Calculated properties

With LDA on r2SCAN+rVV10 geometries, we obtain for a slab model of the orthorhombic Pbcn HfO2 (101) surface (free-standing, 8 cation layers) (indexed on a 4.9 × 5.7 × 5.2 Å cell, with 3 H2O taken up on each face per 41 Å² cell) (remark: the same calculation in r2SCAN+rVV10 missed its lab check; the bare film is only metastable) an energy change from the bare film (per H2O taken up, negative if favorable) of -1.850 eV.
With LDA on r2SCAN+rVV10 geometries, we obtain for a substrate-free Hf0.5Zr0.5O2 film with a thickness of 8 cation layers, cut parallel to the (101) plane of the polar Pca21 crystal (polar axis c, Hf and Zr in alternate planes, with 1 × (O replaced by N on the positive face and H⁺ added on the negative face) per 37 Å² cell) (remark: not checked against measurements; the bare film is only metastable) an energy change from the bare film (per pair of charges put on the faces, taking up NH3 and giving off H2O, negative if favorable) of 0.295 eV.
Calculations on a slab model of the orthorhombic Pbcn ZrO2 (111) surface (free-standing, 5 cation layers) (indexed on a 5.0 × 5.6 × 5.2 Å cell, with 2 H2O taken up on each face per 48 Å² cell) with one-shot HSE06 on r2SCAN+rVV10 orbitals and geometries (remark: the same calculation in r2SCAN+rVV10 missed its lab check; the Pbcn crystal isn't quite a minimum; the bare film is only metastable; it may have no barrier to the lower form; only metastable) yield an energy change from the bare film (per H2O taken up, negative if favorable) of -1.504 eV.